Relaxed structures from a DFT study of these cases:
- the etch step (*Si)2SiBr2 + Br2(g) → (*Si)SiBr3 + *SiBr (Br2 breaking the Si-Si back bond; once the site has reacted with 1 HBr) on Si(100)-(2×1), with one H on each dimer atom
- the etch step Br2(g) → Br (on a further Si and a further Si) + Br (on a further Si), with the surface's Si-Si parted (the first reaction of Br2 near the Si-Si back bond of (*Si)2SiBr2; once the site has reacted with 1 HBr) on Si(100)-(2×1), with one H on each dimer atom

They can include metastable forms, forms that only their symmetry keeps from distorting, and reference structures, such as a clean host or a free molecule. Many lattices were held, and may come from another functional. Learned potentials proposed many of the starting structures, and made any amorphous part.

A slab (4 Br, 24 H and 56 Si atoms), relaxed in r2SCAN+rVV10 with the first 32 atoms held:
84
Lattice="10.8715 0 0 0 10.8715 0 0 0 27.5" pbc="T T F"
H 0.806 0.806 6.005
H 6.239 0.804 6
H 1.912 1.912 6.005
H 7.35 1.914 6
H 3.524 3.524 6.005
H 8.957 3.522 6
H 4.63 4.63 6.005
H 10.068 4.632 6
H 0.804 6.239 6
H 6.242 6.242 6.005
H 7.348 7.348 6.005
H 1.914 7.35 6
H 3.522 8.957 6
H 8.959 8.959 6.005
H 4.632 10.068 6
H 10.066 10.066 6.005
Si 0 0 6.928
Si 5.436 0 6.928
Si 2.718 2.718 6.928
Si 8.154 2.718 6.928
Si 0 5.436 6.928
Si 5.436 5.436 6.928
Si 2.718 8.154 6.928
Si 8.154 8.154 6.928
Si 4.077 1.359 8.287
Si 9.513 1.359 8.287
Si 1.359 4.077 8.287
Si 6.795 4.077 8.287
Si 4.077 6.795 8.287
Si 9.513 6.795 8.287
Si 1.359 9.513 8.287
Si 6.795 9.513 8.287
Si 8.127 0.025 9.644
Si 0.006 2.735 9.642
Si 5.459 2.692 9.643
Si 8.161 5.423 9.634
Si 2.692 5.462 9.647
Si 0.02 8.134 9.642
Si 5.419 8.151 9.643
Si 2.734 10.861 9.637
Si 4.077 4.077 10.917
Si 9.507 9.512 10.917
Si 1.4 1.383 10.959
Si 9.533 4.098 11.021
Si 6.772 6.76 10.958
Si 4.059 9.494 11.032
Si 6.788 1.358 11.086
Si 1.355 6.804 11.084
Si 0.011 0.01 12.219
Si 8.138 8.148 12.229
Si 2.772 2.758 12.309
Si 5.403 5.381 12.3
Si 8.194 2.766 12.405
Si 5.388 10.827 12.43
Si 10.834 5.464 12.462
Si 2.706 8.179 12.475
Si 9.583 1.317 13.656
Si 1.371 4.026 13.715
Si 6.786 4.125 13.73
Si 4.149 6.764 13.729
Si 9.421 6.897 13.743
Si 6.827 9.427 13.688
Si 1.249 9.587 13.738
Si 4.037 1.386 13.755
H 6.869 1.283 14.574
Si 2.167 0.534 14.91
Si 0.46 2.234 14.939
Si 5.855 2.326 14.915
Si 10.262 8.756 14.931
Si 8.589 10.438 14.853
Si 2.749 5.398 15.02
Si 7.651 5.939 14.958
Si 5.953 7.643 14.963
H 8.242 10.822 16.25
H 0.081 2.593 16.335
H 2.435 0.161 16.363
H 5.898 2.367 16.391
H 8.028 5.574 16.354
Br 1.515 6.688 16.356
H 5.578 7.993 16.358
H 10.474 8.555 16.387
Br 3.849 4.191 16.547
Br 4.266 10.586 17.303
Br 6.175 10.084 18.582

A slab (4 Br, 24 H and 56 Si atoms), relaxed in r2SCAN+rVV10 with the first 32 atoms held:
84
Lattice="10.8715 0 0 0 10.8715 0 0 0 27.5" pbc="T T F"
H 0.806 0.806 6.005
H 6.239 0.804 6
H 1.912 1.912 6.005
H 7.35 1.914 6
H 3.524 3.524 6.005
H 8.957 3.522 6
H 4.63 4.63 6.005
H 10.068 4.632 6
H 0.804 6.239 6
H 6.242 6.242 6.005
H 7.348 7.348 6.005
H 1.914 7.35 6
H 3.522 8.957 6
H 8.959 8.959 6.005
H 4.632 10.068 6
H 10.066 10.066 6.005
Si 0 0 6.928
Si 5.436 0 6.928
Si 2.718 2.718 6.928
Si 8.154 2.718 6.928
Si 0 5.436 6.928
Si 5.436 5.436 6.928
Si 2.718 8.154 6.928
Si 8.154 8.154 6.928
Si 4.077 1.359 8.287
Si 9.513 1.359 8.287
Si 1.359 4.077 8.287
Si 6.795 4.077 8.287
Si 4.077 6.795 8.287
Si 9.513 6.795 8.287
Si 1.359 9.513 8.287
Si 6.795 9.513 8.287
Si 8.128 0.026 9.644
Si 0.007 2.733 9.644
Si 5.458 2.694 9.643
Si 8.167 5.419 9.634
Si 2.689 5.462 9.648
Si 0.019 8.133 9.64
Si 5.419 8.15 9.642
Si 2.731 10.867 9.639
Si 4.071 4.074 10.918
Si 9.513 9.515 10.915
Si 1.398 1.388 10.969
Si 9.534 4.095 11.028
Si 6.778 6.759 10.951
Si 4.055 9.493 11.025
Si 6.793 1.365 11.083
Si 1.348 6.799 11.086
Si 0.012 0.006 12.225
Si 8.146 8.145 12.223
Si 2.765 2.768 12.325
Si 5.408 5.381 12.288
Si 8.203 2.761 12.417
Si 5.385 10.837 12.41
Si 10.838 5.45 12.477
Si 2.692 8.186 12.464
Si 9.599 1.317 13.672
Si 4.026 1.372 13.745
Si 6.774 4.114 13.733
Si 4.143 6.769 13.694
Si 9.427 6.897 13.748
Si 6.834 9.446 13.659
Si 1.254 9.597 13.746
Si 1.37 4.025 13.758
H 6.873 1.286 14.56
Si 5.84 2.309 14.907
Si 7.604 5.976 14.908
Si 5.916 7.691 14.929
Si 10.267 8.752 14.936
Si 8.591 10.433 14.853
Si 2.205 0.499 14.964
Si 0.495 2.193 14.963
Si 2.769 5.425 15.024
H 5.543 8.061 16.323
H 8.219 10.798 16.25
H 2.566 0.121 16.361
H 5.859 2.31 16.387
H 0.106 2.522 16.359
H 7.874 5.648 16.371
Br 1.662 6.822 16.355
H 10.464 8.524 16.39
Br 3.899 4.237 16.543
Br 9.424 4.862 17.5
Br 0.208 4.027 18.942

A slab (4 Br, 24 H and 56 Si atoms), relaxed in r2SCAN+rVV10 with the first 32 atoms held:
84
Lattice="10.8715 0 0 0 10.8715 0 0 0 27.5" pbc="T T F"
H 0.806 0.806 6.005
H 6.239 0.804 6
H 1.912 1.912 6.005
H 7.35 1.914 6
H 3.524 3.524 6.005
H 8.957 3.522 6
H 4.63 4.63 6.005
H 10.068 4.632 6
H 0.804 6.239 6
H 6.242 6.242 6.005
H 7.348 7.348 6.005
H 1.914 7.35 6
H 3.522 8.957 6
H 8.959 8.959 6.005
H 4.632 10.068 6
H 10.066 10.066 6.005
Si 0 0 6.928
Si 5.436 0 6.928
Si 2.718 2.718 6.928
Si 8.154 2.718 6.928
Si 0 5.436 6.928
Si 5.436 5.436 6.928
Si 2.718 8.154 6.928
Si 8.154 8.154 6.928
Si 4.077 1.359 8.287
Si 9.513 1.359 8.287
Si 1.359 4.077 8.287
Si 6.795 4.077 8.287
Si 4.077 6.795 8.287
Si 9.513 6.795 8.287
Si 1.359 9.513 8.287
Si 6.795 9.513 8.287
Si 8.128 0.026 9.644
Si 0.008 2.733 9.644
Si 5.457 2.694 9.642
Si 8.168 5.419 9.632
Si 2.689 5.462 9.648
Si 0.019 8.132 9.64
Si 5.418 8.152 9.641
Si 2.73 10.868 9.641
Si 4.07 4.074 10.918
Si 6.78 6.761 10.947
Si 9.515 9.517 10.914
Si 1.4 1.392 10.973
Si 9.534 4.094 11.026
Si 4.054 9.493 11.027
Si 6.793 1.365 11.082
Si 1.348 6.798 11.087
Si 0.014 0.006 12.226
Si 8.144 8.149 12.22
Si 2.766 2.773 12.333
Si 5.413 5.381 12.283
Si 8.205 2.759 12.416
Si 5.385 10.84 12.411
Si 10.834 5.45 12.474
Si 2.693 8.184 12.467
Si 9.601 1.317 13.672
Si 4.029 1.376 13.75
Si 6.777 4.115 13.729
Si 4.15 6.764 13.691
Si 9.426 6.901 13.741
Si 6.836 9.45 13.659
Si 1.256 9.597 13.748
Si 1.364 4.033 13.763
H 6.877 1.29 14.572
Si 5.844 2.314 14.911
Si 7.605 5.979 14.902
Si 5.918 7.694 14.927
Si 10.269 8.75 14.936
Si 8.595 10.433 14.856
Si 2.207 0.502 14.966
Si 0.495 2.195 14.965
Si 2.77 5.432 15.025
H 5.545 8.067 16.321
H 8.221 10.795 16.254
H 2.567 0.124 16.362
H 5.863 2.326 16.391
H 0.1 2.518 16.36
H 7.89 5.643 16.359
Br 1.728 6.88 16.355
H 10.465 8.511 16.389
Br 3.857 4.202 16.542
Br 9.48 4.916 17.482
Br 0.302 4.135 18.909

A slab (4 Br, 24 H and 56 Si atoms), relaxed in r2SCAN+rVV10 with the first 32 atoms held:
84
Lattice="10.8715 0 0 0 10.8715 0 0 0 27.5" pbc="T T F"
H 0.806 0.806 6.005
H 6.239 0.804 6
H 1.912 1.912 6.005
H 7.35 1.914 6
H 3.524 3.524 6.005
H 8.957 3.522 6
H 4.63 4.63 6.005
H 10.068 4.632 6
H 0.804 6.239 6
H 6.242 6.242 6.005
H 7.348 7.348 6.005
H 1.914 7.35 6
H 3.522 8.957 6
H 8.959 8.959 6.005
H 4.632 10.068 6
H 10.066 10.066 6.005
Si 0 0 6.928
Si 5.436 0 6.928
Si 2.718 2.718 6.928
Si 8.154 2.718 6.928
Si 0 5.436 6.928
Si 5.436 5.436 6.928
Si 2.718 8.154 6.928
Si 8.154 8.154 6.928
Si 4.077 1.359 8.287
Si 9.513 1.359 8.287
Si 1.359 4.077 8.287
Si 6.795 4.077 8.287
Si 4.077 6.795 8.287
Si 9.513 6.795 8.287
Si 1.359 9.513 8.287
Si 6.795 9.513 8.287
Si 5.469 2.689 9.648
Si 10.857 2.75 9.64
Si 8.165 5.415 9.635
Si 2.701 5.46 9.623
Si 0.005 8.145 9.641
Si 5.432 8.135 9.641
Si 2.726 10.87 9.636
Si 8.13 0.021 9.668
Si 1.37 1.398 10.939
Si 4.064 4.073 10.897
Si 6.759 6.712 10.969
Si 1.377 6.817 11.033
Si 4.078 9.494 10.998
Si 9.505 9.498 10.968
Si 6.813 1.383 11.116
Si 9.507 4.099 11.054
Si 10.841 0.077 12.236
Si 2.766 2.748 12.278
Si 5.373 5.353 12.311
Si 8.105 8.082 12.275
Si 0.043 5.438 12.413
Si 2.691 8.213 12.42
Si 5.404 10.815 12.398
Si 8.19 2.798 12.515
Si 9.736 7.079 13.64
Si 4.056 1.387 13.677
Si 1.391 4.007 13.722
Si 4.1 6.788 13.669
Si 6.845 9.421 13.691
Si 1.35 9.725 13.665
Si 9.589 1.371 13.778
Si 6.642 4.057 13.833
H 6.802 1.12 14.56
Si 2.283 0.561 14.929
Si 10.422 8.937 14.875
Si 8.598 10.44 14.882
Si 0.547 2.213 14.999
Si 5.84 2.179 14.972
Si 2.751 5.416 14.995
Si 5.776 7.769 14.987
Si 6.89 5.713 15.462
Br 9.181 5.977 15.715
H 2.652 0.117 16.305
H 5.242 8.283 16.282
H 10.644 8.615 16.303
H 8.227 10.671 16.302
H 5.461 1.987 16.381
H 0.289 2.609 16.404
Br 1.675 6.801 16.373
Br 8.232 2.858 16.471
Br 3.812 4.151 16.499
H 6.556 5.343 16.851

A slab (4 Br, 24 H and 56 Si atoms), relaxed in r2SCAN+rVV10 with the first 32 atoms held:
84
Lattice="10.8715 0 0 0 10.8715 0 0 0 27.5" pbc="T T F"
H 0.806 0.806 6.005
H 6.239 0.804 6
H 1.912 1.912 6.005
H 7.35 1.914 6
H 3.524 3.524 6.005
H 8.957 3.522 6
H 4.63 4.63 6.005
H 10.068 4.632 6
H 0.804 6.239 6
H 6.242 6.242 6.005
H 7.348 7.348 6.005
H 1.914 7.35 6
H 3.522 8.957 6
H 8.959 8.959 6.005
H 4.632 10.068 6
H 10.066 10.066 6.005
Si 0 0 6.928
Si 5.436 0 6.928
Si 2.718 2.718 6.928
Si 8.154 2.718 6.928
Si 0 5.436 6.928
Si 5.436 5.436 6.928
Si 2.718 8.154 6.928
Si 8.154 8.154 6.928
Si 4.077 1.359 8.287
Si 9.513 1.359 8.287
Si 1.359 4.077 8.287
Si 6.795 4.077 8.287
Si 4.077 6.795 8.287
Si 9.513 6.795 8.287
Si 1.359 9.513 8.287
Si 6.795 9.513 8.287
Si 8.128 0.026 9.643
Si 0.003 2.735 9.641
Si 5.461 2.696 9.644
Si 8.157 5.422 9.642
Si 2.692 5.464 9.647
Si 0.022 8.134 9.64
Si 5.42 8.147 9.644
Si 2.735 10.858 9.632
Si 1.392 1.372 10.947
Si 4.079 4.083 10.918
Si 9.511 9.513 10.913
Si 9.533 4.098 11.028
Si 6.76 6.754 10.972
Si 4.061 9.495 11.026
Si 6.791 1.362 11.085
Si 1.358 6.806 11.086
Si 0.008 0.007 12.223
Si 8.149 8.141 12.218
Si 2.78 2.734 12.279
Si 5.377 5.39 12.334
Si 8.191 2.767 12.415
Si 5.393 10.828 12.42
Si 10.848 5.457 12.465
Si 2.698 8.199 12.473
Si 9.586 1.319 13.665
Si 4.025 1.372 13.739
Si 1.388 3.984 13.686
Si 6.777 4.124 13.747
Si 9.43 6.897 13.739
Si 6.841 9.428 13.666
Si 1.262 9.613 13.749
Si 4.12 6.806 13.764
H 6.861 1.279 14.588
Si 0.483 2.212 14.937
Si 5.833 2.313 14.908
Si 10.279 8.756 14.925
Si 8.595 10.43 14.853
Si 2.197 0.526 14.965
Si 2.737 5.363 15.005
Si 7.657 5.945 14.958
Si 5.969 7.661 14.961
H 0.093 2.62 16.318
H 8.226 10.794 16.252
H 2.551 0.194 16.37
H 5.81 2.312 16.388
H 8.036 5.588 16.357
Br 1.192 6.327 16.352
H 5.659 8.066 16.357
H 10.521 8.548 16.376
Br 3.97 4.353 16.567
Br 2.973 8.341 17.626
Br 4.445 9.934 18.495

A slab (4 Br, 24 H and 56 Si atoms), relaxed in r2SCAN+rVV10 with the first 32 atoms held:
84
Lattice="10.8715 0 0 0 10.8715 0 0 0 27.5" pbc="T T F"
H 0.806 0.806 6.005
H 6.239 0.804 6
H 1.912 1.912 6.005
H 7.35 1.914 6
H 3.524 3.524 6.005
H 8.957 3.522 6
H 4.63 4.63 6.005
H 10.068 4.632 6
H 0.804 6.239 6
H 6.242 6.242 6.005
H 7.348 7.348 6.005
H 1.914 7.35 6
H 3.522 8.957 6
H 8.959 8.959 6.005
H 4.632 10.068 6
H 10.066 10.066 6.005
Si 0 0 6.928
Si 5.436 0 6.928
Si 2.718 2.718 6.928
Si 8.154 2.718 6.928
Si 0 5.436 6.928
Si 5.436 5.436 6.928
Si 2.718 8.154 6.928
Si 8.154 8.154 6.928
Si 4.077 1.359 8.287
Si 9.513 1.359 8.287
Si 1.359 4.077 8.287
Si 6.795 4.077 8.287
Si 4.077 6.795 8.287
Si 9.513 6.795 8.287
Si 1.359 9.513 8.287
Si 6.795 9.513 8.287
Si 8.127 0.025 9.644
Si 0.006 2.734 9.642
Si 5.459 2.692 9.643
Si 8.161 5.423 9.634
Si 2.691 5.462 9.647
Si 0.019 8.134 9.642
Si 5.419 8.151 9.643
Si 2.734 10.862 9.638
Si 4.077 4.077 10.916
Si 9.507 9.512 10.917
Si 1.4 1.384 10.959
Si 9.532 4.098 11.021
Si 6.772 6.76 10.958
Si 4.059 9.494 11.032
Si 6.788 1.358 11.086
Si 1.355 6.803 11.084
Si 0.01 0.009 12.219
Si 8.138 8.147 12.23
Si 2.772 2.758 12.309
Si 5.403 5.381 12.299
Si 8.194 2.766 12.406
Si 5.388 10.827 12.43
Si 10.834 5.462 12.462
Si 2.706 8.178 12.474
Si 9.582 1.316 13.657
Si 1.371 4.026 13.716
Si 6.785 4.125 13.73
Si 4.15 6.764 13.728
Si 9.421 6.896 13.743
Si 6.827 9.428 13.688
Si 1.249 9.587 13.737
Si 4.037 1.386 13.754
H 6.869 1.283 14.575
Si 2.168 0.532 14.909
Si 0.461 2.232 14.939
Si 5.854 2.326 14.915
Si 10.262 8.755 14.93
Si 8.588 10.437 14.854
Si 2.75 5.398 15.019
Si 7.65 5.939 14.959
Si 5.952 7.644 14.963
H 0.082 2.591 16.336
H 8.24 10.821 16.251
H 2.441 0.156 16.36
H 5.897 2.368 16.391
H 8.028 5.572 16.354
Br 1.522 6.692 16.356
H 5.576 7.995 16.358
H 10.475 8.553 16.386
Br 3.847 4.189 16.547
Br 4.268 10.596 17.312
Br 6.175 10.099 18.591

A slab (4 Br, 24 H and 56 Si atoms), relaxed in r2SCAN+rVV10 with the first 32 atoms held:
84
Lattice="10.8715 0 0 0 10.8715 0 0 0 27.5" pbc="T T F"
H 0.806 0.806 6.005
H 6.239 0.804 6
H 1.912 1.912 6.005
H 7.35 1.914 6
H 3.524 3.524 6.005
H 8.957 3.522 6
H 4.63 4.63 6.005
H 10.068 4.632 6
H 0.804 6.239 6
H 6.242 6.242 6.005
H 7.348 7.348 6.005
H 1.914 7.35 6
H 3.522 8.957 6
H 8.959 8.959 6.005
H 4.632 10.068 6
H 10.066 10.066 6.005
Si 0 0 6.928
Si 5.436 0 6.928
Si 2.718 2.718 6.928
Si 8.154 2.718 6.928
Si 0 5.436 6.928
Si 5.436 5.436 6.928
Si 2.718 8.154 6.928
Si 8.154 8.154 6.928
Si 4.077 1.359 8.287
Si 9.513 1.359 8.287
Si 1.359 4.077 8.287
Si 6.795 4.077 8.287
Si 4.077 6.795 8.287
Si 9.513 6.795 8.287
Si 1.359 9.513 8.287
Si 6.795 9.513 8.287
Si 8.128 0.026 9.643
Si 0.006 2.734 9.644
Si 5.457 2.693 9.643
Si 8.167 5.42 9.632
Si 2.689 5.462 9.648
Si 0.02 8.132 9.641
Si 5.42 8.149 9.642
Si 2.732 10.867 9.641
Si 4.072 4.076 10.918
Si 6.78 6.759 10.95
Si 9.512 9.513 10.914
Si 1.399 1.393 10.971
Si 9.532 4.095 11.025
Si 4.056 9.491 11.027
Si 6.791 1.363 11.082
Si 1.35 6.799 11.087
Si 0.017 0.002 12.222
Si 8.146 8.145 12.224
Si 2.764 2.775 12.331
Si 5.417 5.376 12.284
Si 8.193 2.768 12.415
Si 5.388 10.832 12.413
Si 10.827 5.459 12.472
Si 2.701 8.176 12.469
Si 9.577 1.305 13.656
Si 4.035 1.378 13.743
Si 6.782 4.13 13.742
Si 4.162 6.759 13.695
Si 6.831 9.435 13.665
Si 1.255 9.586 13.744
Si 1.365 4.051 13.759
Si 9.412 6.893 13.75
H 6.872 1.291 14.574
Si 0.506 2.172 14.894
Si 5.843 2.321 14.91
Si 5.939 7.667 14.939
Si 10.269 8.742 14.936
Si 8.591 10.421 14.856
Si 2.223 0.484 14.955
Si 2.774 5.44 15.035
Si 7.629 5.957 14.968
H 0.107 2.422 16.346
Br 1.761 6.923 16.349
H 5.541 8.056 16.322
H 8.227 10.806 16.25
H 2.553 0.136 16.366
H 5.849 2.326 16.39
H 7.964 5.611 16.373
H 10.468 8.51 16.389
Br 3.813 4.182 16.561
Br 10.378 4.081 17.403
Br 9.721 5.867 18.792

A slab (4 Br, 24 H and 56 Si atoms), relaxed in r2SCAN+rVV10 with the first 32 atoms held:
84
Lattice="10.8715 0 0 0 10.8715 0 0 0 27.5" pbc="T T F"
H 0.806 0.806 6.005
H 6.239 0.804 6
H 1.912 1.912 6.005
H 7.35 1.914 6
H 3.524 3.524 6.005
H 8.957 3.522 6
H 4.63 4.63 6.005
H 10.068 4.632 6
H 0.804 6.239 6
H 6.242 6.242 6.005
H 7.348 7.348 6.005
H 1.914 7.35 6
H 3.522 8.957 6
H 8.959 8.959 6.005
H 4.632 10.068 6
H 10.066 10.066 6.005
Si 0 0 6.928
Si 5.436 0 6.928
Si 2.718 2.718 6.928
Si 8.154 2.718 6.928
Si 0 5.436 6.928
Si 5.436 5.436 6.928
Si 2.718 8.154 6.928
Si 8.154 8.154 6.928
Si 4.077 1.359 8.287
Si 9.513 1.359 8.287
Si 1.359 4.077 8.287
Si 6.795 4.077 8.287
Si 4.077 6.795 8.287
Si 9.513 6.795 8.287
Si 1.359 9.513 8.287
Si 6.795 9.513 8.287
Si 8.127 0.028 9.644
Si 0.003 2.735 9.641
Si 5.46 2.695 9.644
Si 8.164 5.419 9.637
Si 2.692 5.463 9.649
Si 0.02 8.133 9.641
Si 5.42 8.147 9.641
Si 2.732 10.863 9.634
Si 4.079 4.079 10.92
Si 9.511 9.516 10.913
Si 1.391 1.379 10.955
Si 9.535 4.097 11.03
Si 6.771 6.756 10.957
Si 4.056 9.491 11.022
Si 6.794 1.368 11.087
Si 1.352 6.801 11.088
Si 0.006 0.01 12.226
Si 8.146 8.143 12.215
Si 2.764 2.754 12.295
Si 5.402 5.384 12.311
Si 8.2 2.769 12.426
Si 5.392 10.826 12.409
Si 10.842 5.453 12.475
Si 2.697 8.189 12.469
Si 9.593 1.32 13.679
Si 4.006 1.356 13.722
Si 1.381 4.005 13.727
Si 4.138 6.783 13.723
Si 9.42 6.897 13.737
Si 6.837 9.432 13.66
Si 1.254 9.601 13.743
Si 6.792 4.141 13.755
H 6.868 1.275 14.554
Si 5.83 2.304 14.854
Si 5.943 7.674 14.949
Si 10.271 8.748 14.926
Si 8.592 10.425 14.85
Si 2.195 0.504 14.968
Si 0.49 2.206 14.962
Si 2.76 5.395 15.014
Si 7.646 5.972 14.976
H 8.213 10.777 16.248
H 0.101 2.591 16.347
H 5.56 8.082 16.331
H 2.575 0.128 16.36
H 5.785 2.223 16.36
H 8.042 5.657 16.375
Br 1.47 6.605 16.371
H 10.484 8.539 16.38
Br 3.969 4.271 16.532
Br 7.606 2.86 17.469
Br 9.373 3.673 18.767

A slab (4 Br, 24 H and 56 Si atoms), relaxed in r2SCAN+rVV10 with the first 32 atoms held:
84
Lattice="10.8715 0 0 0 10.8715 0 0 0 27.5" pbc="T T F"
H 0.806 0.806 6.005
H 6.239 0.804 6
H 1.912 1.912 6.005
H 7.35 1.914 6
H 3.524 3.524 6.005
H 8.957 3.522 6
H 4.63 4.63 6.005
H 10.068 4.632 6
H 0.804 6.239 6
H 6.242 6.242 6.005
H 7.348 7.348 6.005
H 1.914 7.35 6
H 3.522 8.957 6
H 8.959 8.959 6.005
H 4.632 10.068 6
H 10.066 10.066 6.005
Si 0 0 6.928
Si 5.436 0 6.928
Si 2.718 2.718 6.928
Si 8.154 2.718 6.928
Si 0 5.436 6.928
Si 5.436 5.436 6.928
Si 2.718 8.154 6.928
Si 8.154 8.154 6.928
Si 4.077 1.359 8.287
Si 9.513 1.359 8.287
Si 1.359 4.077 8.287
Si 6.795 4.077 8.287
Si 4.077 6.795 8.287
Si 9.513 6.795 8.287
Si 1.359 9.513 8.287
Si 6.795 9.513 8.287
Si 8.127 0.026 9.635
Si 5.432 2.707 9.646
Si 8.193 5.409 9.613
Si 2.684 5.456 9.649
Si 0.026 8.111 9.634
Si 5.413 8.165 9.633
Si 2.727 0.009 9.672
Si 0.016 2.728 9.651
Si 4.044 4.081 10.949
Si 6.832 6.793 10.88
Si 9.529 9.509 10.879
Si 1.412 1.435 11.028
Si 9.532 4.076 11.028
Si 6.779 1.374 11.054
Si 1.315 6.745 11.099
Si 4.052 9.479 11.06
Si 5.504 5.39 12.169
Si 8.154 8.177 12.201
Si 0.029 10.842 12.196
Si 5.379 0.014 12.408
Si 8.192 2.738 12.4
Si 2.727 2.863 12.464
Si 10.781 5.426 12.527
Si 2.652 8.121 12.471
Si 4.319 6.833 13.547
Si 9.557 1.237 13.607
Si 6.869 9.527 13.619
Si 6.785 4.122 13.693
Si 9.373 6.899 13.744
Si 1.255 9.554 13.736
Si 4.029 1.409 13.772
Si 1.187 4.013 13.962
Si 5.964 7.795 14.837
Si 2.218 0.443 14.946
Si 0.408 2.014 14.94
Si 7.542 6.01 14.909
Si 10.278 8.709 14.931
Si 8.616 10.405 14.863
Si 5.717 2.481 15.002
Br 4.055 5.168 15.128
H 6.744 1.417 15.205
Si 1.402 4.967 16.181
H 5.449 8.126 16.196
H 2.551 0.057 16.347
H 10.811 2.183 16.337
H 8.255 10.789 16.256
H 5.326 2.946 16.355
H 7.687 5.705 16.353
H 10.516 8.422 16.365
Br 1.995 7.036 16.844
Br 10.159 4.926 16.929
Br 2.442 3.518 17.549

A slab (4 Br, 24 H and 56 Si atoms), relaxed in r2SCAN+rVV10 with the first 32 atoms held:
84
Lattice="10.8715 0 0 0 10.8715 0 0 0 27.5" pbc="T T F"
H 0.806 0.806 6.005
H 6.239 0.804 6
H 1.912 1.912 6.005
H 7.35 1.914 6
H 3.524 3.524 6.005
H 8.957 3.522 6
H 4.63 4.63 6.005
H 10.068 4.632 6
H 0.804 6.239 6
H 6.242 6.242 6.005
H 7.348 7.348 6.005
H 1.914 7.35 6
H 3.522 8.957 6
H 8.959 8.959 6.005
H 4.632 10.068 6
H 10.066 10.066 6.005
Si 0 0 6.928
Si 5.436 0 6.928
Si 2.718 2.718 6.928
Si 8.154 2.718 6.928
Si 0 5.436 6.928
Si 5.436 5.436 6.928
Si 2.718 8.154 6.928
Si 8.154 8.154 6.928
Si 4.077 1.359 8.287
Si 9.513 1.359 8.287
Si 1.359 4.077 8.287
Si 6.795 4.077 8.287
Si 4.077 6.795 8.287
Si 9.513 6.795 8.287
Si 1.359 9.513 8.287
Si 6.795 9.513 8.287
Si 2.714 0.043 9.613
Si 8.12 0.023 9.629
Si 10.865 2.755 9.648
Si 2.697 5.438 9.649
Si 0.037 8.095 9.639
Si 5.437 8.145 9.624
Si 5.444 2.7 9.653
Si 8.172 5.415 9.681
Si 9.492 9.472 10.857
Si 4.111 9.58 10.917
Si 1.378 1.419 10.97
Si 4.036 4.047 10.964
Si 6.733 6.744 10.997
Si 6.797 1.375 11.071
Si 9.578 4.1 11.107
Si 1.374 6.749 11.1
Si 10.823 0.005 12.122
Si 8.175 8.104 12.216
Si 2.74 8.286 12.254
Si 2.765 2.72 12.41
Si 8.162 2.766 12.433
Si 5.32 5.365 12.368
Si 5.436 10.828 12.411
Si 0.082 5.388 12.629
Si 1.242 9.577 13.538
Si 9.526 1.237 13.604
Si 4.176 7.037 13.616
Si 9.441 6.843 13.75
Si 6.902 9.432 13.653
Si 4.035 1.293 13.767
Si 6.727 4.109 13.776
Si 1.439 3.856 14.026
Si 2.178 0.336 14.897
Si 0.4 1.963 14.936
Si 5.993 7.709 14.931
Si 10.374 8.689 14.854
Si 8.662 10.353 14.87
Si 5.678 2.412 15.024
Si 7.632 5.944 14.97
Br 2.373 6.912 15.06
H 6.75 1.39 15.195
H 10.824 8.404 16.247
H 2.504 10.612 16.219
H 10.745 2.237 16.297
Si 2.302 4.324 16.323
H 5.564 8.147 16.287
H 8.318 10.735 16.269
H 5.264 2.811 16.383
H 7.98 5.603 16.38
Br 4.219 5.259 17.113
Br 0.509 5.255 17.308
Br 2.526 2.421 17.533
